Simulation summary

strontium antimonide SrSb₃ in C2/m; r2SCAN+rVV10; mean interband ε2 from 800 to 2500 nm: 9.2
Mg₂Ru₅SiP₂ in P4/mbm; r2SCAN; mean interband ε2 from 800 to 2500 nm: 20
TiRh4Zn2Si in P4/mmm; r2SCAN; mean interband ε2 from 800 to 2500 nm: 20
In5Te6 in C2/m; r2SCAN+rVV10; mean interband ε2 from 800 to 2500 nm: 12
yttrium magnesium gallium germanide YMgGaGe₂ in P3m1; r2SCAN; mean interband ε2 from 800 to 2500 nm: 17
Ni-Ru-Ir compound NiRuIr in Ama2; r2SCAN; mean interband ε2 from 800 to 2500 nm: 86
Zr₄CN in I4₁md; r2SCAN; mean interband ε2 from 800 to 2500 nm: 22
Li-Sn compound Li₁₃Sn₅ in P3̄m1; r2SCAN; mean interband ε2 from 800 to 2500 nm: 13